Computed values

1. rhombohedral NiGeO3 [R-3, rhombohedral]: r²SCAN magnetic moment 0.00 μB per atom
2. rhombohedral SnP2S6 [R3, rhombohedral]: r2SCAN+rVV10 density ρ 3.04 g/cm3, formation energy ΔE_cp relative to the most competing phases -48 meV atom⁻¹, E_coh 3.60 eV/atom
3. cubic Mn(CN)2 [P-43m, cubic]: r2SCAN+rVV10 magnetic moment 0.00 μB per atom
4. SnO2 [Cmmm]: HSE06 calculated direct gap E_g^dir 1.60 eV, density ρ 6.41 g/cm3, formation energy ΔE_cp relative to the most competing phases 243 meV atom⁻¹; vs measured: SnO2 (P42/mnm): band gap 3.5 eV (n-type electrode), density 6.99 g/cm³
5. cubic Co4Be3As [Im-3m, cubic]: r²SCAN cell volume per atom 9.3 Å^3/atom
6. cubic Na2TlIn [F-43m, cubic]: r²SCAN formation energy -0.20 eV/atom
7. rhombohedral CrCl3: PBEsol+DMFT at 600 K DMFT magnetic-ion character of the band-edge states (lesser of the two edge values, 0 if there is no gap or a broad band defines it) 66 %, average long-lived magnetic moment of the Cr atoms from DMFT 3.0 μ_B
8. tetragonal NaPaF6 [P42/m, tetragonal]: r²SCAN density ρ 3.85 g/cm3, formation energy ΔE_cp relative to the most competing phases 26 meV atom⁻¹, E_coh 5.37 eV/atom
9. rhombohedral Ra3Pr4O9 [R3, rhombohedral]: r²SCAN cell volume per atom 19.9 Å^3/atom
10. tetragonal RbYTe4 [P4/nbm, tetragonal]: r2SCAN+rVV10 density ρ 5.41 g/cm3, formation energy ΔE_cp relative to the most competing phases -6 meV atom⁻¹, E_coh 3.64 eV/atom
11. orthorhombic CrGeO4 [Pmn21, orthorhombic]: r2SCAN+U formation energy -1.98 eV/atom
12. monoclinic LiScTiO4 [Cm, monoclinic]: r2SCANh calculated E_gap 3.78 eV
13. orthorhombic RbMoReAs2 [Amm2, orthorhombic]: r²SCAN magnetic moment 0.00 μB per atom
14. KSc(SO4)2 [C2/m]: PBE0 magnetic moment 0.00 μB per atom
15. trigonal Al2VF9 [P-3m1, trigonal]: r2SCAN+U cell volume per atom 12.6 Å^3/atom
16. orthorhombic LaIr2B [Cmcm, orthorhombic]: r²SCAN formation energy -0.73 eV/atom